DFT results

Compound	Case	Functional	Remark	Result
interstitial N2 molecule in amorphous In-Ga-Zn oxide (In:Ga:Zn = 1:2:1)	vs. gas-phase N2, Fermi level set to the CB edge, site by a void, relaxed structure for q = 0: N2 molecule, zero metal coordination on each N	HSE06 (relaxed in HSE06)	a learned potential made the glass; not checked against measurements; without dispersion; one site in one model	formation energy (charge 0) 1.06 eV
amorphous In-Ga-Zn oxide (In:Ga:Zn = 5:1:3)	O atom (bonded to 2 In, 1 Ga and 1 Zn; 2.79 Å from the defect) at interstitial H (charge -1; as a hydroxyl; nearest metals Zn at 2.4 Å, Zn at 2.4 Å, In at 2.7 Å, In at 2.7 Å and Ga at 2.7 Å)	r²SCAN	such values missed their lab check; a learned potential made the glass; it may ionize in a larger cell; metals trap two of the electrons, and in HSE06 such forms are almost never as stable as charge +1; the sign means little, as η is near 1	quadrupole coupling C_Q of ¹⁷O -1.50 MHz; field-gradient asymmetry η 0.96
Cl/Si(110)	reaction GeH2(g) + Cl* → GeH2Cl* (insertion in a surface bond) at a surface Si atom, surface supercell of 1.25 nm²	transition-state theory on ωB97M-V//r2SCAN+rVV10	not checked against measurements; includes the strain of a crowded layer	log10 of the rate constant of crossing the barrier in s⁻¹ (from the adsorbed state, 800 °C) 7.3; log10 of the rate constant of crossing the barrier in s⁻¹ (from the adsorbed state, 1000 °C) 7.8
sinoite (Si2N2O)	C substitutional on N, C1-symmetric defect with net charge -1	HSE06 at r2SCAN's lattice	-	mean distance from C to 3 Si neighbours (for the defect's C) 1.738 Å